Q: What does PET-OMAD-S (machine-learned potential) give for TaTi<sub>3</sub>V<sub>6</sub>W<sub>2</sub> (space group R3m, no. 160)?
A: The shear modulus (Hill average) is 37.43 GPa, the Young's modulus (Hill average) is 104.4 GPa, the highest zone-centre vibration of the computed cell is 381.9 cm⁻¹, the energy of mixing from Ta2V3W and Ti2V3W in the R-3m structure is 1.487 meV/atom, the Poisson's ratio (Hill average) is 0.394 and the longitudinal speed of sound in a polycrystal is 4.828 km/s.

Q: What does SG4 give for LaPdGa (space group P31m, no. 157)?
A: The density of states within about 0.4 eV of the Fermi level is 0.627 states/eV per atom.

Task: estimate the HSE06 hybrid DFT result for a thin film exposing the (100) face of Pt<sub>2</sub>Pd<sub>3</sub>Zn<sub>2</sub> (approximately 13 Å thick, indexed in the ordered unit cell, with Cu on the outermost Pd sites).
Answer: computed band gap 0.00 eV

Q: What does HSE06 hybrid DFT give for Mo substituting for W in Ba2MnWO6 (space group I4/mmm) (1 in 4) (remark: not the ground state)?
A: The net spin moment of the cell is 20 μB and the largest spin moment on one atom is 4.309 μB.

Q: What does rVV10 give for Sb<sub>2</sub>AsS<sub>2</sub> (space group C2/m, no. 12)?
A: The lattice constant a is 11.00 Å, the lattice constant b is 4.041 Å and the lattice constant c is 12.72 Å.

Task: estimate the r2SCAN meta-GGA result for a thin film exposing the (110) face of Ba<sub>2</sub>ZnIn (thickness: approx. 14 Å).
Answer: density of states within about 0.2 eV of the Fermi level 0.840 states/eV per atom

Q: What does r2SCAN meta-GGA give for Cd<sub>6</sub>S<sub>4</sub>SeTe (space group P3m1, no. 156)?
A: The lattice constant a is 4.269 Å and the lattice constant c is 20.89 Å.

Q: What does HSE06 hybrid DFT give for a neutral Te monovacancy (site 7 of 9) in a sheet of Hf<sub>4</sub>ZrSTe<sub>9</sub> (relative to the pure elements, supercell of 30 atoms) (remark: doubtful: it includes the strain energy of another functional's geometry)?
A: The formation energy is 2.82 eV.

Q: What does HSE06 hybrid DFT give for O on the N site (site 2 of 3) in Nb<sub>2</sub>MoN<sub>3</sub> (space group P-6m2, no. 187) (1 out of 24) (remark: doubtful: the cell isn't fully relaxed)?
A: The density of states within about 0.4 eV of the Fermi level is 0.349 states/eV per atom.

Task: estimate the DFT-LDA result for the (001) Au<sub>2</sub>Ag<sub>8</sub>Zn surface (space group C2/m, no. 12) (slab thickness = 12.3 Å) (remark: doubtful: it includes the strain energy of another functional's geometry).
Answer: surface energy 1.59 J/m2

Q: What does DFT (PBEsol) give for a neutral Sn monovacancy (site 3 of 3) in HfSn<sub>3</sub>O<sub>8</sub> (space group Cm, no. 8) (supercell of 36 atoms)?
A: The net spin moment of the cell is 4 μB and the largest spin moment on one atom is 0.658 μB.

Task: estimate the TM result for Te substituting for I in Cs2CaCl2I2 (space group I4/mmm) (1 in 10) (remark: doubtful: it includes the strain energy of another functional's geometry).
Answer: substitution energy 2.74 eV

Q: What does HSE06 hybrid DFT give for a neutral Mn monovacancy in Mg<sub>3</sub>MnN<sub>3</sub> (space group P3, no. 143) (supercell of 42 atoms) (remark: doubtful)?
A: The computed widest gap near the Fermi level is 0.911 eV.

Task: estimate the DFT (PBEsol) result for the (100) ordered Hf<sub>0.2</sub>Ti<sub>0.8</sub>C surface (space group I4/m, no. 87) (slab thickness = 10.3 Å).
Answer: density of states within about 0.2 eV of the Fermi level 0.185 states/eV per atom

Task: estimate the vdW-DF2 result for Ru2Ir9Co (space group P4/mmm).
Answer: density of states within about 0.4 eV of the Fermi level 0.978 states/eV per atom

Q: What does DFT (PBEsol) give for neutral P on the Ga site (next to 2 As and 2 P) in Ga<sub>3</sub>Al<sub>4</sub>P<sub>2</sub>As<sub>5</sub> (space group I-4m2, no. 119) (supercell of 28 atoms)?
A: The mean outward shift of the defect site's first shell of neighbours is 0.005 Å and the largest shift of a host atom is 0.042 Å.

Q: What does WC give for a thin film exposing the (001) face of Sr<sub>2</sub>SbBr (~10 Å slab cut parallel to {100} of the cubic parent structure, with As occupying the outermost Sb sites)?
A: The electron affinity is 2.47 eV.

Q: What does r2SCAN meta-GGA give for the (11-20) surface of NiAs-type MgTe (space group P63/mmc) (8.4 Å film)?
A: The ionization potential is 6.05 eV.

Q: What does HSE06 hybrid DFT give for the (10-10) surface of Mg6PtGa2 (space group P-62m) (13.4 Å film) (remark: doubtful: it includes the strain energy of another functional's geometry)?
A: The surface energy is 0.84 J/m2.

Task: estimate the MACE-MPA-0 (machine-learned potential) result for the (11-20) BaCaAu<sub>2</sub>As<sub>2</sub> surface (space group P-3m1, no. 164) (slab thickness = 8.9 Å).
Answer: surface energy 0.68 J/m2

Task: estimate the DD-RSH-CAM result for a neutral O vacancy (next to 1 Pb and 2 Ti) in TiPbO4 (space group I41md) (24-atom cell).
Answer: computed widest gap near the Fermi level 2.570 eV and computed gap between filled and empty levels 2.570 eV

Task: estimate the HSE06 hybrid DFT result for the (110) WSnS<sub>3</sub>Se surface (space group Imm2, no. 44) (slab thickness = 5.1 Å) (remark: doubtful: it includes the strain energy of another functional's geometry).
Answer: surface energy 0.21 J/m2

Task: estimate the DFT-LDA result for In<sub>3</sub>WO<sub>3</sub>F<sub>3</sub> (space group R3, no. 146).
Answer: volume 16.0 Å³/atom

Q: What does r2SCAN meta-GGA give for Na substituting for Ca (site 2 of 2) in CaBiO3 (space group R3) (25% Na)?
A: The lattice constant a is 5.843 Å, the lattice constant c is 14.85 Å, the mean distance from the doped site to its 6 nearest neighbours is 2.403 Å and the change in volume per atom is -1.160 %.